With RPBE//PBE0-D3(BJ), we obtain for the gas-phase reaction AlH2(MeCp) → AlH + MeCpH (MeCpH: 1-methylcyclopentadiene) (remark: not checked against measurements) a ΔH<sub>r</sub>(T = 298 K) of 171.4 kJ/mol.
Calculations on an O atom (bonded to 3 In; to 4 In without the defect; 2.26 Å from the defect) at an O vacancy (charge +2; the missing O was bonded to 2 In, 1 Ga and 1 Zn; nearest metals In at 2.0 Å, Zn at 2.3 Å, Ga at 2.3 Å, In at 2.7 Å and In at 3.4 Å) in amorphous In-Ga-Zn-O (In:Ga:Zn = 4:2:3) with DFT-r2SCAN (remark: such values missed their lab check; a learned potential made the glass; the structure isn't a minimum in HSE06) yield a C_Q (e²qQ/h) of ¹⁷O of 4.56 MHz and an electric field gradient asymmetry parameter of 0.32.
With harmonic transition-state theory on r2SCAN+rVV10//rev-vdW-DF2, we obtain for the decomposition PtI<sub>2</sub>* → PtI* + I* over Si-terminated PtSi(011), indexed with b < a < c (remark: the same calculation in rev-vdW-DF2 missed its lab check on barriers) a log10 of the rate constant of the forward reaction in s⁻¹ at 200 °C of 10.2, a log10 of the rate constant of the forward reaction in s⁻¹ at 300 °C of 10.6, a log10 of the rate constant of the forward reaction in s⁻¹ at 400 °C of 10.9 and a log10 of the reverse rate coefficient in s⁻¹ per surface site at 300 °C, for unit coverages of the reacting species of 9.7.
With rev-vdW-DF2, we obtain for a 6-atom Ir cluster on monolayer WS2 (lowest form found, unreacted with the surface) (remark: the same calculation in r2SCAN+rVV10 missed its lab check; rests on an intact structure that is metastable against reacting with the surface) a reaction energy for dissociation into adsorbed fragments of 4 and 2 atoms of 4.69 eV.
With detailed balance with unit sticking on rev-vdW-DF2, we obtain for NO adsorbed on Al-terminated RuAl(100) (remark: this method missed its lab check on binding energies) a log10(k<sub>des</sub>/s⁻¹) at 200 °C of -17.6, a log10(k<sub>des</sub>/s⁻¹) at 300 °C of -11.6 and a log10(k<sub>des</sub>/s⁻¹) at 400 °C of -7.3.
Calculations on HCl adsorbate on bixbyite Y<sub>2</sub>O<sub>3</sub>(111) bearing 3.1 bridging F per nm² from fluorination (coverage 0.52 per nm², intact) with r2SCAN+rVV10 (remark: at best metastable, as a reacted form is lower in r2SCAN+rVV10) yield an adsorption-induced deformation energy of the surface of 0.01 eV, an adsorbate distortion energy of 0.00 eV, an interaction energy between the distorted adsorbate and distorted surface of -0.42 eV, a nonlocal correlation contribution to the adsorption energy (dispersion) of -0.14 eV, a change in zero-point vibrational energy on adsorption of 0.04 eV and a highest-frequency harmonic mode of the adsorbate of 2885 cm⁻¹.
Calculations on the reaction N-H* + MoO2Br2 → N-MoO2Br* + HBr on AlN(0001) with 3/4 ML NH<sub>2</sub> and 1/4 ML NH<sub>3</sub> on the top-layer Al atoms (1.00 nm² cell, gas at 10 Pa) with transition-state theory on HSE06-D3(BJ)//r2SCAN+rVV10 (remark: r2SCAN+rVV10 missed its lab check on sticking probabilities; the adsorbed by-product has given its proton to another atom; the polar slab has an unscreened field) yield a log10 k<sub>r</sub> (reverse reaction, k<sub>r</sub> in s⁻¹) at 250 °C of 10.4.
With PBE0-D3(BJ)/SMD//B3LYP-D4, we obtain for the scission of the Si-N bond of SiF<sub>3</sub>-N(SiH<sub>3</sub>)<sub>2</sub> (a Si3N4 model cluster) by NH<sub>2</sub>O⁻ in aqueous solution (3 further explicit waters, etchant at 1 mol/L, associative path) (remark: this method missed its lab check; rough, as its top isn't a saddle; ωB97M-V's Si-N barriers are far below those from measured etch rates) an activation free energy at 25 °C (largest rise from the reactants or any earlier minimum) of 288.1 kJ/mol and a log10 of the Eyring rate constant per bond (s⁻¹) at 25 °C and 1 M etchant of -37.7.
With transition-state theory on optB88-vdW//r2SCAN+rVV10, we obtain for the reaction O-H* + Ru(tmm)(CO)3 → O-Ru(CO)3(tmm·H)* (Ru(tmm)(CO)3 = tricarbonyl(trimethylenemethane)ruthenium) at a full inhibitor layer of acetylacetone (enol) (bound by Hacac + OH* → C5H7O2* + H2O; 3.0 per nm²), less one molecule per cell, on hydroxylated m-ZrO<sub>2</sub>(-111) with 4.5 bridging OH/nm² (1.33 nm² cell, gas at 10 Pa) (remark: not checked against measurements; the reference layer relaxed to a lower form; with estimated vibrations) an Arrhenius parameter E<sub>a</sub> for the rate constant from the adsorbed state at 250 °C of 1.46 eV, a common logarithm of the forward reaction rate coefficient (per second, from the adsorbed state) at 250 °C of -0.9, a log10 k<sub>r</sub> (reverse reaction, k<sub>r</sub> in s⁻¹) at 250 °C of 5.7 and a log10(forward TOF / s⁻¹) at 250 °C, without the back reaction of -8.0.
Calculations on the surface step CoO(acac)* → CoO* + acac* on the Co(0001) surface (acac: acetylacetonate) with RPBE//rev-vdW-DF2 (remark: this method puts whole depositions too far uphill) yield a reaction energy with each species adsorbed separately of 1.30 eV.
With ωB97M-V//ωB97X-D3(BJ), we obtain for the gas-phase dissociative electron attachment e⁻ + Ta(NtBu)(NH2)2 → Ta(NtBu)(NH2) + NH2⁻ (remark: not checked against measurements) a thermodynamic energy threshold E<sub>thr</sub> at 0 K of 3.86 eV.
Calculations on subsurface interstitial S under the Al/Sc-terminated Al3Sc(111) surface (1.1 S atoms/nm², most stable site up to 2.15 Å deep) with r2SCAN+rVV10 on rescaled rev-vdW-DF2 geometries (remark: the same calculation in rev-vdW-DF2 missed its lab check on pure metals; metastable, as a structure with a displaced host atom lies over 1 eV lower) yield an absorption energy E<sub>abs</sub> (S from gaseous H<sub>2</sub>S minus H<sub>2</sub>, negative values exothermic) of 0.58 eV and an energy relative to the adsorbed state S* of 2.86 eV.
Calculations on the reaction O-H* + HfI4 → O-HfI3* + HI at a full inhibitor layer of (dimethylamino)trimethylsilane (bound by SiMe3(NMe2) + H* → SiC3H9* + C2H7N; 2.5 per nm²), less one molecule per cell, on amorphous HfO2 with 6.7 OH per nm² (1.19 nm² cell, gas at 10 Pa) with transition-state theory on ωB97M-V//r2SCAN+rVV10 (remark: not checked against measurements; a higher saddle may lie on the way; a lower path may exist; from a constrained structure, not a true saddle; one patch of a glass that a learned potential made; the rate leaves out the wait in a deeper state, so may be far too fast; the top may be a constrained point on the way into the layer; with estimated vibrations) yield an Arrhenius parameter E<sub>a</sub> for the rate constant from the adsorbed state at 250 °C of 1.22 eV, a common logarithm of the forward reaction rate coefficient (per second, from the adsorbed state) at 250 °C of 1.8, a log10 k<sub>r</sub> (reverse reaction, k<sub>r</sub> in s⁻¹) at 250 °C of -3.1 and a log10 of the reaction probability at 250 °C of -0.4.
Calculations on the reaction Ru(chd)(CO)3* + O* → Ru(chd)(CO)2* + CO2* on Ru(0001) (chd: 1,3-cyclohexadiene) with RPBE//rev-vdW-DF2 (remark: only an estimate, as no saddle converged) yield a barrier height from the separately adsorbed reactants of 1.53 eV.
With harmonic transition-state theory on RPBE//rev-vdW-DF2, we obtain for the reaction Ni(dmap)* → Ni(CH3N(CH3)CH2C(CH3)O)* + H* on Si-terminated NiSi2(111) (dmap: 1-dimethylamino-2-propoxide) (remark: the barrier may be too low, as DFT didn't follow the whole path) a log10 of the rate constant of the forward reaction in s⁻¹ at 200 °C of -1.2, a log10 of the rate constant of the forward reaction in s⁻¹ at 300 °C of 1.3, a log10 of the rate constant of the forward reaction in s⁻¹ at 400 °C of 3.2 and a log10 of the reverse rate coefficient in s⁻¹ per surface site at 300 °C, for unit coverages of the reacting species of 7.6.
With DFT-HSE06, we obtain for a near-interface V_O at the 4H-SiC(11-20)/SiO<sub>2</sub> interface (3.0 Å into the amorphous SiO2 from interface 2, at a site bonded to 2 Si) (remark: one site in one model; this method missed its lab check) an isotropic HFCC (29Si) of the atom with the largest spin population, charge state +1 of -276.9 MHz.